Compound & Symmetry & Case & Theory & Result \\
\hline
MoNbCN & P3m1 & N-site O (O_N) (next to 6 Mo), sublattice concentration 1/8 & PBE & cell length a 2.952 Å; lattice parameter c 11.52 Å; average distance from the dopant site to its 6 nearest neighbors 2.294 Å; per-atom volume change ΔV/V0 0.524 % \\
Zn₃STe₂ & F222 & - & PBE & cell length a 5.954 Å; cell length b 5.956 Å; lattice parameter c 17.72 Å; density 5.110 g/cm³; mean nearest-neighbour distance 2.542 Å; mean interatomic distance between sulfur and its 4 nearest neighbouring atoms 2.441 Å \\
Mo4S3Se5 & P3m1 & Nb substituting for Mo (site 2 of 4), 1 in 12 & r²SCAN+D3(BJ) & cell length a 3.267 Å; lattice parameter c 25.35 Å; average distance from the dopant site to its 6 nearest neighbors 2.504 Å; per-atom volume change ΔV/V0 0.287 % \\
InSbSTe₂ & R3m & - & PBE+D3(BJ) & cell length a 4.185 Å; lattice parameter c 27.93 Å; density 6.162 g/cm³; mean nearest-neighbour distance 2.856 Å; mean interlayer distance 9.308 Å \\